When the gas-phase silylation SiH(N(CH3)2)3 + SiH4 → CH3N(CH3)Si(N(CH3)2)(SiH3)N(CH3)CH3 + H2 is calculated with ωB97M-V//ωB97X-D3(BJ), the Eckart tunnelling factor κ at 100 °C for the highest TS is 5.8, the Eckart tunnelling factor κ at 200 °C for the highest TS is 2.5, the Eckart tunnelling factor κ at 300 °C for the highest TS is 1.8 and the Eckart tunnelling factor κ at 400 °C for the highest TS is 1.5.
We ran ωB97M-V//ωB97X-D3(BJ) on the gas-phase reaction Si(CH3)2(N(CH3)2)2 + cyclo[NHSiH2NHSiH2] → Si(CH3)2(N(CH3)2)(NHSiH2NHSiH2N(CH3)2) (second reactant: a molecular model of a silazane ring of two Si; surface modeled: silicon nitride) and found that its Eckart tunnelling factor κ at 100 °C for the highest TS is 1, its Eckart tunnelling factor κ at 200 °C for the highest TS is 1, its Eckart tunnelling factor κ at 300 °C for the highest TS is 1 and its Eckart tunnelling factor κ at 400 °C for the highest TS is 1.
We ran ωB97M-V//ωB97X-D3(BJ) on the gas-phase silylation reaction Ti(CH3)Cl3 + SiH4 → Ti(SiH3)Cl3 + CH4 and found that its Eckart tunnelling factor κ at 100 °C for the highest TS is 2.1, its Eckart tunnelling factor κ at 200 °C for the highest TS is 1.6, its Eckart tunnelling factor κ at 300 °C for the highest TS is 1.4 and its Eckart tunnelling factor κ at 400 °C for the highest TS is 1.2.
We ran ωB97M-V//ωB97X-D3(BJ) on the gas-phase oxidative addition RhCp + CH3OH → RhH(CH3O)Cp and found that its κ_Eckart (singlet path, highest TS, 100 °C) is 2.8, its κ_Eckart (singlet path, highest TS, 200 °C) is 1.9, its κ_Eckart (singlet path, highest TS, 300 °C) is 1.6 and its κ_Eckart (singlet path, highest TS, 400 °C) is 1.4.
When the gas-phase reaction RuO4 + Si(CH3)(OSiH3)3 → RuO3(OSi(OSiH3)3)(CH3) (second reactant: a molecular model of a methyl; surface modeled: a low-k organosilicate) is calculated with ωB97M-V//ωB97X-D3(BJ) (remark: spin-contaminated), the Eckart tunnelling factor κ at 100 °C for the highest TS is 1.1, the Eckart tunnelling factor κ at 200 °C for the highest TS is 1.1, the Eckart tunnelling factor κ at 300 °C for the highest TS is 1 and the Eckart tunnelling factor κ at 400 °C for the highest TS is 1.
When the gas-phase protolysis Zn(C2H5)2 + HI → Zn(C2H5)I + C2H6 is calculated with ωB97M-V//ωB97X-D3(BJ), the Eckart tunnelling factor κ at 100 °C for the highest TS is 1.5, the Eckart tunnelling factor κ at 200 °C for the highest TS is 1.3, the Eckart tunnelling factor κ at 300 °C for the highest TS is 1.2 and the Eckart tunnelling factor κ at 400 °C for the highest TS is 1.1.
We ran ωB97M-V//ωB97X-D3(BJ) on the gas-phase abstraction Ru(PhEt)(chd) + CH3 → Ru(cyclo[C(CH2CH2)CHCHCHCHCH])(chd) + CH4 (PhEt: ethylbenzene, chd: 1,3-cyclohexadiene) and found that its Eckart tunnelling factor κ at 100 °C for the highest TS is 13, its Eckart tunnelling factor κ at 200 °C for the highest TS is 4.3, its Eckart tunnelling factor κ at 300 °C for the highest TS is 2.6 and its Eckart tunnelling factor κ at 400 °C for the highest TS is 2.
When the homogeneous gas reaction NbBr5 + CH3 → NbBr4 + CH3Br (abstraction route) is calculated with ωB97M-V//ωB97X-D3(BJ), the Eckart tunnelling factor κ at 100 °C for the highest TS is 1.1, the Eckart tunnelling factor κ at 200 °C for the highest TS is 1, the Eckart tunnelling factor κ at 300 °C for the highest TS is 1 and the Eckart tunnelling factor κ at 400 °C for the highest TS is 1.
We ran ωB97M-V//ωB97X-D3(BJ) on the gas-phase reaction MoCl5 + Si(OH)2(OSiH3)2 → Mo(OSi(OH)(OSiH3)2)Cl4 + HCl (second reactant: a molecular model of a geminal silanol; surface modeled: silica) and found that its Eckart tunnelling factor κ at 100 °C for the highest TS is 1, its Eckart tunnelling factor κ at 200 °C for the highest TS is 1, its Eckart tunnelling factor κ at 300 °C for the highest TS is 1 and its Eckart tunnelling factor κ at 400 °C for the highest TS is 1.
We ran ωB97M-V//ωB97X-D3(BJ) on the vapor-phase conversion of PtCl2(CO)2 into PtH(OH)Cl2(CO)2 via H2O oxidative addition and found that its Eckart tunnelling factor κ at 100 °C for the highest TS is 3.7, its Eckart tunnelling factor κ at 200 °C for the highest TS is 2.1, its Eckart tunnelling factor κ at 300 °C for the highest TS is 1.6 and its Eckart tunnelling factor κ at 400 °C for the highest TS is 1.4.
When the gas-phase oxidative addition Rh(EtCp) + NH3 → RhH(EtCp)(NH2) is calculated with ωB97M-V//ωB97X-D3(BJ), the Eckart tunneling coefficient at the highest-lying TS of the triplet channel at 100 °C is 2.2, the Eckart tunneling coefficient at the highest-lying TS of the triplet channel at 200 °C is 1.6, the Eckart tunneling coefficient at the highest-lying TS of the triplet channel at 300 °C is 1.4 and the Eckart tunneling coefficient at the highest-lying TS of the triplet channel at 400 °C is 1.3.
When the bimolecular gas-phase exchange SnCl4 + Si2H6 → SnHCl3 + SiH3SiH2Cl is calculated with ωB97M-V//ωB97X-D3(BJ), the Eckart tunnelling factor κ at 100 °C for the highest TS is 1.1, the Eckart tunnelling factor κ at 200 °C for the highest TS is 1, the Eckart tunnelling factor κ at 300 °C for the highest TS is 1 and the Eckart tunnelling factor κ at 400 °C for the highest TS is 1.
We ran ωB97M-V//ωB97X-D3(BJ) on the homogeneous gas reaction AlF3 + SiH3 → AlF2 + SiH3F (abstraction route) and found that its Eckart tunnelling factor κ at 100 °C for the highest TS is 1, its Eckart tunnelling factor κ at 200 °C for the highest TS is 1, its Eckart tunnelling factor κ at 300 °C for the highest TS is 1 and its Eckart tunnelling factor κ at 400 °C for the highest TS is 1.
We ran ωB97M-V//ωB97X-D3(BJ) on HfCl4 + N2H4 → Hf(NH2NH)Cl3 + HCl (gas-phase protonolysis) and found that its Eckart tunnelling factor κ at 100 °C for the highest TS is 1, its Eckart tunnelling factor κ at 200 °C for the highest TS is 1, its Eckart tunnelling factor κ at 300 °C for the highest TS is 1 and its Eckart tunnelling factor κ at 400 °C for the highest TS is 1.
When the gas-phase reaction Al(CH3CH(CH3)O)(CH3)2 + Si(OH)(OSiH3)3 → Al(OSi(OSiH3)3)(CH3CH(CH3)O)(CH3) + CH4 (second reactant: a molecular model of a lone silanol; surface modeled: silica) is calculated with ωB97M-V//ωB97X-D3(BJ), the Eckart tunnelling factor κ at 100 °C for the highest TS is 1, the Eckart tunnelling factor κ at 200 °C for the highest TS is 1, the Eckart tunnelling factor κ at 300 °C for the highest TS is 1 and the Eckart tunnelling factor κ at 400 °C for the highest TS is 1.
When the gas-phase oxidative addition Pt(acac)2 + SiH4 → PtH(SiH3)(acac)2 (acac: acetylacetonate) is calculated with ωB97M-V//ωB97X-D3(BJ), the Eckart tunnelling factor κ at 100 °C for the highest TS is 1.1, the Eckart tunnelling factor κ at 200 °C for the highest TS is 1, the Eckart tunnelling factor κ at 300 °C for the highest TS is 1 and the Eckart tunnelling factor κ at 400 °C for the highest TS is 1.
When the gas-phase abstraction CuCl + SiH3 → Cu + SiH3Cl is calculated with ωB97M-V//ωB97X-D3(BJ), the Eckart tunnelling factor κ at 100 °C for the highest TS is 1, the Eckart tunnelling factor κ at 200 °C for the highest TS is 1, the Eckart tunnelling factor κ at 300 °C for the highest TS is 1 and the Eckart tunnelling factor κ at 400 °C for the highest TS is 1.
We ran ωB97M-V//ωB97X-D3(BJ) on the gas-phase reaction Si(CH3)3(NHSi(CH3)3) + SiF(OH)(OSiH3)2 → Si(CH3)3(OSiF(OSiH3)2) + Si(CH3)3(NH2) (second reactant: a molecular model of a silanol beside a fluoride; surface modeled: silica) and found that its Eckart tunnelling factor κ at 100 °C for the highest TS is 1, its Eckart tunnelling factor κ at 200 °C for the highest TS is 1, its Eckart tunnelling factor κ at 300 °C for the highest TS is 1 and its Eckart tunnelling factor κ at 400 °C for the highest TS is 1.
When the gas-phase ligand exchange MoF6 + AlCl3 → MoClF5 + AlCl2F is calculated with ωB97M-V//ωB97X-D3(BJ) (ωB97X-V for some structures), the Eckart tunnelling factor κ at 100 °C for the highest TS is 1, the Eckart tunnelling factor κ at 200 °C for the highest TS is 1, the Eckart tunnelling factor κ at 300 °C for the highest TS is 1 and the Eckart tunnelling factor κ at 400 °C for the highest TS is 1.
We ran ωB97M-V//ωB97X-D3(BJ) on the gas-phase reaction MoOF4 + cyclo[OSiH2OSiH2] → MoO(OSiH2OSiH2F)F3 (second reactant: a molecular model of a siloxane ring of two Si; surface modeled: silica) and found that its Eckart tunnelling factor κ at 100 °C for the highest TS is 1, its Eckart tunnelling factor κ at 200 °C for the highest TS is 1, its Eckart tunnelling factor κ at 300 °C for the highest TS is 1 and its Eckart tunnelling factor κ at 400 °C for the highest TS is 1.
We ran ωB97M-V//ωB97X-D3(BJ) on the gas-phase reaction Si(CH3)3(NHSi(CH3)3) + cyclo[CH2SiH2CH2SiH2] → Si(CH3)3(CH2SiH2CH2SiH2NHSi(CH3)3) (second reactant: a molecular model of a carbosilane ring of two Si; surface modeled: a low-k organosilicate) and found that its Eckart tunnelling factor κ at 100 °C for the highest TS is 1, its Eckart tunnelling factor κ at 200 °C for the highest TS is 1, its Eckart tunnelling factor κ at 300 °C for the highest TS is 1 and its Eckart tunnelling factor κ at 400 °C for the highest TS is 1.
When the gas-phase reaction CH3CH2OH + cyclo[OSiH2OSiH2] → CH3CH2OSiH2OSiH2OH (second reactant: a molecular model of a siloxane ring of two Si; surface modeled: silica) is calculated with ωB97M-V//ωB97X-D3(BJ), the Eckart tunnelling factor κ at 100 °C for the highest TS is 1.1, the Eckart tunnelling factor κ at 200 °C for the highest TS is 1.1, the Eckart tunnelling factor κ at 300 °C for the highest TS is 1.1 and the Eckart tunnelling factor κ at 400 °C for the highest TS is 1.
When the gas-phase oxidative addition Ru(C2H5)Cp(CO) + CH4 → RuH(C2H5)(CH3)Cp(CO) is calculated with ωB97M-V//ωB97X-D3(BJ), the Eckart tunnelling factor κ at 100 °C for the highest TS is 1.3, the Eckart tunnelling factor κ at 200 °C for the highest TS is 1.2, the Eckart tunnelling factor κ at 300 °C for the highest TS is 1.1 and the Eckart tunnelling factor κ at 400 °C for the highest TS is 1.1.
When the gas-phase protolysis Ni(tmeda)Cl2 + HCOOH → Ni(tmeda)(HCOO)Cl + HCl (tmeda: tetramethylethylenediamine) is calculated with ωB97M-V//ωB97X-D3(BJ), the Eckart tunnelling factor κ at 100 °C for the highest TS is 1, the Eckart tunnelling factor κ at 200 °C for the highest TS is 1, the Eckart tunnelling factor κ at 300 °C for the highest TS is 1 and the Eckart tunnelling factor κ at 400 °C for the highest TS is 1.
We ran ωB97M-V//ωB97X-D3(BJ) on the bimolecular gas-phase exchange GeCl4 + SiH2Cl2 → GeHCl3 + SiHCl3 and found that its Eckart tunnelling factor κ at 100 °C for the highest TS is 1, its Eckart tunnelling factor κ at 200 °C for the highest TS is 1, its Eckart tunnelling factor κ at 300 °C for the highest TS is 1 and its Eckart tunnelling factor κ at 400 °C for the highest TS is 1.